{"compound": "KCuTiS3", "space_group": "P21/m", "method": "r2SCAN meta-GGA", "number of 3p electrons per potassium atom in filled states": 6.0, "centre of gravity of the occupied K 3p states with respect to the top of the valence band [eV]": -14.19, "number of 3d electrons per copper atom in filled states": 9.6, "centre of gravity of the occupied Cu 3d states with respect to the top of the valence band [eV]": -2.71, "number of 3d electrons per titanium atom in filled states": 2.6, "centre of gravity of the occupied Ti 3d states with respect to the top of the valence band [eV]": -3.31}
{"compound": "Na2ZrSeS2", "space_group": "C2/m", "method": "r2SCAN meta-GGA", "number of 4d electrons per zirconium atom in filled states": 2.5, "number of 4p electrons per selenium atom in filled states": 5.0, "centre of gravity of the occupied Se 4p states with respect to the top of the valence band [eV]": -1.54, "number of 3p electrons per sulfur atom in filled states": 4.9, "centre of gravity of the occupied S 3p states with respect to the top of the valence band [eV]": -2.04}
{"compound": "Rh2MnW", "space_group": "I4/mmm", "method": "r2SCAN meta-GGA", "number of 5d electrons per tungsten atom in filled states": 4.9, "W 5d-band center vs. EF (occupied states) [eV]": -3.10, "number of 3d electrons per manganese atom in filled states": 5.6, "Mn 3d-band center vs. EF (occupied states) [eV]": -2.79, "number of 4d electrons per rhodium atom in filled states": 8.3, "Rh 4d-band center vs. EF (occupied states) [eV]": -3.25}
{"compound": "PdErGe", "space_group": "Imm2", "method": "r2SCAN meta-GGA", "number of 4p electrons per germanium atom in filled states": 3.1, "Ge 4p-band center vs. EF (occupied states) [eV]": -2.99}
{"compound": "ZnSbF7", "space_group": "Imma", "method": "r2SCAN meta-GGA", "number of 2p electrons per fluorine atom in filled states": 5.6, "centre of gravity of the occupied F 2p states with respect to the top of the valence band [eV]": -2.99}
{"compound": "C4H12CuN2O4", "space_group": "P21/c", "method": "r2SCAN+rVV10", "number of 2p electrons per nitrogen atom in filled states": 4.4, "centre of gravity of the occupied N 2p states with respect to the top of the valence band [eV]": -6.07, "number of 1s electrons per hydrogen atom in filled states": 0.5, "centre of gravity of the occupied H 1s states with respect to the top of the valence band [eV]": -6.29, "number of 3d electrons per copper atom in filled states": 9.3, "centre of gravity of the occupied Cu 3d states with respect to the top of the valence band [eV]": -2.19}
{"compound": "Zr4Sc2C3S3", "space_group": "C2/c", "method": "r2SCAN meta-GGA", "number of 3d electrons per scandium atom in filled states": 1.8, "Sc 3d-band center vs. EF (occupied states) [eV]": -3.12, "number of 4d electrons per zirconium atom in filled states": 2.9, "number of 2p electrons per carbon atom in filled states": 3.4, "C 2p-band center vs. EF (occupied states) [eV]": -2.94, "number of 3p electrons per sulfur atom in filled states": 4.7}
{"compound": "Pd2AsSe", "space_group": "P21/c", "method": "r2SCAN meta-GGA", "number of 4d electrons per palladium atom in filled states": 9.1, "Pd 4d-band center vs. EF (occupied states) [eV]": -3.44, "number of 4s electrons per arsenic atom in filled states": 1.7, "As 4s-band center vs. EF (occupied states) [eV]": -11.49, "number of 4p electrons per arsenic atom in filled states": 3.3, "As 4p-band center vs. EF (occupied states) [eV]": -4.29}
{"compound": "MnAg2Se3", "space_group": "C2/c", "method": "r2SCAN meta-GGA", "number of 4d electrons per silver atom in filled states": 9.8, "Ag 4d-band center vs. EF (occupied states) [eV]": -3.86, "number of 3d electrons per manganese atom in filled states": 5.3, "Mn 3d-band center vs. EF (occupied states) [eV]": -3.11, "number of 4p electrons per selenium atom in filled states": 4.7, "Se 4p-band center vs. EF (occupied states) [eV]": -2.90}
{"compound": "Sn2Fe", "space_group": "Fddd", "method": "r2SCAN meta-GGA", "number of 3d electrons per iron atom in filled states": 6.8, "Fe 3d-band center vs. EF (occupied states) [eV]": -2.65, "number of 5s electrons per tin atom in filled states": 1.6, "Sn 5s-band center vs. EF (occupied states) [eV]": -7.12, "number of 5p electrons per tin atom in filled states": 2.6, "Sn 5p-band center vs. EF (occupied states) [eV]": -3.70}
{"compound": "Sr2ZrIrO6", "space_group": "Fm-3m", "method": "r2SCAN meta-GGA", "number of 4d electrons per zirconium atom in filled states": 2.0, "Zr 4d-band center vs. EF (occupied states) [eV]": -4.94, "number of 5d electrons per iridium atom in filled states": 6.6, "Ir 5d-band center vs. EF (occupied states) [eV]": -3.79, "number of 2p electrons per oxygen atom in filled states": 5.1, "O 2p-band center vs. EF (occupied states) [eV]": -4.19}
{"compound": "C16H17NO", "space_group": "Pc", "method": "r2SCAN+rVV10", "number of 2p electrons per carbon atom in filled states": 2.9, "centre of gravity of the occupied C 2p states with respect to the top of the valence band [eV]": -4.53, "number of 1s electrons per hydrogen atom in filled states": 0.7, "centre of gravity of the occupied H 1s states with respect to the top of the valence band [eV]": -5.25, "number of 2p electrons per oxygen atom in filled states": 4.7, "centre of gravity of the occupied O 2p states with respect to the top of the valence band [eV]": -3.03}
{"compound": "MoSnIn2O8", "space_group": "Cmmm", "method": "r2SCAN meta-GGA", "number of 5s electrons per indium atom in filled states": 0.5, "centre of gravity of the occupied In 5s states with respect to the top of the valence band [eV]": -5.07, "number of 5p electrons per indium atom in filled states": 0.7, "centre of gravity of the occupied In 5p states with respect to the top of the valence band [eV]": -3.39, "number of 5s electrons per tin atom in filled states": 0.6, "centre of gravity of the occupied Sn 5s states with respect to the top of the valence band [eV]": -6.46}
{"compound": "CuK2F5", "space_group": "P4/mmm", "method": "r2SCAN meta-GGA", "number of 3p electrons per potassium atom in filled states": 6.0, "centre of gravity of the occupied K 3p states with respect to the top of the valence band [eV]": -10.15, "number of 3d electrons per copper atom in filled states": 8.7, "centre of gravity of the occupied Cu 3d states with respect to the top of the valence band [eV]": -3.42, "number of 2p electrons per fluorine atom in filled states": 5.7, "centre of gravity of the occupied F 2p states with respect to the top of the valence band [eV]": -2.02}
{"compound": "Sn2GaV5", "space_group": "I4/mcm", "method": "r2SCAN meta-GGA", "number of 5s electrons per tin atom in filled states": 1.4, "centre of gravity of the occupied Sn 5s states with respect to the top of the valence band [eV]": -8.26, "number of 5p electrons per tin atom in filled states": 3.2, "centre of gravity of the occupied Sn 5p states with respect to the top of the valence band [eV]": -3.23}
{"compound": "Ca2Na3SbO6", "space_group": "Fddd", "method": "r2SCAN meta-GGA", "number of 5s electrons per antimony atom in filled states": 0.7, "centre of gravity of the occupied Sb 5s states with respect to the top of the valence band [eV]": -6.83, "number of 5p electrons per antimony atom in filled states": 1.1, "centre of gravity of the occupied Sb 5p states with respect to the top of the valence band [eV]": -3.53, "number of 2p electrons per oxygen atom in filled states": 5.3, "centre of gravity of the occupied O 2p states with respect to the top of the valence band [eV]": -1.30}
{"compound": "C40H24F4N2O8Ru2", "space_group": "P-1", "method": "r2SCAN+rVV10", "number of 2p electrons per nitrogen atom in filled states": 3.3, "N 2p-band center vs. EF (occupied states) [eV]": -5.67, "number of 1s electrons per hydrogen atom in filled states": 0.6, "H 1s-band center vs. EF (occupied states) [eV]": -7.37, "number of 4d electrons per ruthenium atom in filled states": 6.3, "Ru 4d-band center vs. EF (occupied states) [eV]": -2.83}
{"compound": "Nb6TaSb", "space_group": "Amm2", "method": "r2SCAN meta-GGA", "number of 5p electrons per antimony atom in filled states": 3.4, "Sb 5p-band center vs. EF (occupied states) [eV]": -4.36}
{"compound": "In2Rb3CsBr6", "space_group": "C2/m", "method": "r2SCAN+rVV10", "number of 5p electrons per indium atom in filled states": 0.8, "number of 4p electrons per bromine atom in filled states": 5.6, "centre of gravity of the occupied Br 4p states with respect to the top of the valence band [eV]": -1.69}
{"compound": "Mo4ZnAlC2", "space_group": "P-6m2", "method": "r2SCAN meta-GGA", "number of 4d electrons per molybdenum atom in filled states": 5.2, "Mo 4d-band center vs. EF (occupied states) [eV]": -3.38, "number of 3d electrons per zinc atom in filled states": 9.9, "Zn 3d-band center vs. EF (occupied states) [eV]": -7.03, "number of 3p electrons per aluminum atom in filled states": 2.1, "Al 3p-band center vs. EF (occupied states) [eV]": -3.68}
{"compound": "Zr2RhAu", "space_group": "Amm2", "method": "r2SCAN meta-GGA", "number of 4d electrons per zirconium atom in filled states": 3.0, "Zr 4d-band center vs. EF (occupied states) [eV]": -2.42, "number of 4d electrons per rhodium atom in filled states": 8.3, "Rh 4d-band center vs. EF (occupied states) [eV]": -2.89, "number of 5d electrons per gold atom in filled states": 9.4, "Au 5d-band center vs. EF (occupied states) [eV]": -5.91}
{"compound": "Na3CrSiO7C", "space_group": "P21/m", "method": "r2SCAN+U", "number of 2p electrons per oxygen atom in filled states": 5.0, "centre of gravity of the occupied O 2p states with respect to the top of the valence band [eV]": -3.53}
{"compound": "CaNi2Sb2", "space_group": "I4/mmm", "method": "r2SCAN meta-GGA", "number of 3d electrons per nickel atom in filled states": 9.0, "Ni 3d-band center vs. EF (occupied states) [eV]": -1.87, "number of 5s electrons per antimony atom in filled states": 1.7, "Sb 5s-band center vs. EF (occupied states) [eV]": -10.28, "number of 5p electrons per antimony atom in filled states": 3.9, "Sb 5p-band center vs. EF (occupied states) [eV]": -3.87}
{"compound": "Cr2ScYO6", "space_group": "R3", "method": "r2SCAN+U", "number of 4d electrons per yttrium atom in filled states": 1.2, "centre of gravity of the occupied Y 4d states with respect to the top of the valence band [eV]": -3.73, "number of 3d electrons per scandium atom in filled states": 1.2, "centre of gravity of the occupied Sc 3d states with respect to the top of the valence band [eV]": -3.57, "number of 3d electrons per chromium atom in filled states": 4.1, "centre of gravity of the occupied Cr 3d states with respect to the top of the valence band [eV]": -2.22}
{"compound": "In4Sn3", "space_group": "P21/m", "method": "r2SCAN meta-GGA", "number of 5p electrons per tin atom in filled states": 2.4, "Sn 5p-band center vs. EF (occupied states) [eV]": -2.97}
{"compound": "VRbCl3", "space_group": "P63/mmc", "method": "r2SCAN+U+rVV10", "number of 4p electrons per rubidium atom in filled states": 6.0, "centre of gravity of the occupied Rb 4p states with respect to the top of the valence band [eV]": -10.73, "number of 3d electrons per vanadium atom in filled states": 3.7, "centre of gravity of the occupied V 3d states with respect to the top of the valence band [eV]": -1.04, "number of 3p electrons per chlorine atom in filled states": 5.6, "centre of gravity of the occupied Cl 3p states with respect to the top of the valence band [eV]": -3.65}
{"compound": "Bi2SnBa7O2", "space_group": "I4/mmm", "method": "r2SCAN+rVV10", "number of 5p electrons per barium atom in filled states": 5.9, "centre of gravity of the occupied Ba 5p states with respect to the top of the valence band [eV]": -14.17, "number of 5s electrons per tin atom in filled states": 1.7, "centre of gravity of the occupied Sn 5s states with respect to the top of the valence band [eV]": -6.37, "number of 5p electrons per tin atom in filled states": 4.3, "centre of gravity of the occupied Sn 5p states with respect to the top of the valence band [eV]": -0.98}
{"compound": "LaBN2", "space_group": "R-3c", "method": "r2SCAN meta-GGA", "number of 5d electrons per lanthanum atom in filled states": 1.3, "centre of gravity of the occupied La 5d states with respect to the top of the valence band [eV]": -2.29, "number of 4f electrons per lanthanum atom in filled states": 0.2, "centre of gravity of the occupied La 4f states with respect to the top of the valence band [eV]": -1.54, "number of 2p electrons per boron atom in filled states": 1.2, "centre of gravity of the occupied B 2p states with respect to the top of the valence band [eV]": -3.90}
{"compound": "Tl3CdNa4", "space_group": "P-4m2", "method": "r2SCAN meta-GGA", "number of 4d electrons per cadmium atom in filled states": 10, "Cd 4d-band center vs. EF (occupied states) [eV]": -9.07, "number of 6s electrons per thallium atom in filled states": 1.6, "Tl 6s-band center vs. EF (occupied states) [eV]": -6.47, "number of 6p electrons per thallium atom in filled states": 2.5, "Tl 6p-band center vs. EF (occupied states) [eV]": -1.90}
{"compound": "YSn", "space_group": "Pnma", "method": "r2SCAN meta-GGA", "number of 4d electrons per yttrium atom in filled states": 2.1, "Y 4d-band center vs. EF (occupied states) [eV]": -1.87, "number of 5s electrons per tin atom in filled states": 1.3, "Sn 5s-band center vs. EF (occupied states) [eV]": -7.76, "number of 5p electrons per tin atom in filled states": 3.0, "Sn 5p-band center vs. EF (occupied states) [eV]": -2.57}
{"compound": "C30H18F12N6P2RhS6", "space_group": "C2/m", "method": "r2SCAN+rVV10", "number of 2p electrons per nitrogen atom in filled states": 3.0, "centre of gravity of the occupied N 2p states with respect to the top of the valence band [eV]": -6.21, "number of 1s electrons per hydrogen atom in filled states": 0.6, "centre of gravity of the occupied H 1s states with respect to the top of the valence band [eV]": -7.41, "number of 3p electrons per sulfur atom in filled states": 3.7, "centre of gravity of the occupied S 3p states with respect to the top of the valence band [eV]": -4.70}
{"compound": "RuInCa2O6", "space_group": "C2/m", "method": "r2SCAN meta-GGA", "number of 5s electrons per indium atom in filled states": 0.5, "centre of gravity of the occupied In 5s states with respect to the top of the valence band [eV]": -6.11, "number of 5p electrons per indium atom in filled states": 0.7, "centre of gravity of the occupied In 5p states with respect to the top of the valence band [eV]": -4.17, "number of 4d electrons per ruthenium atom in filled states": 5.5, "centre of gravity of the occupied Ru 4d states with respect to the top of the valence band [eV]": -4.25}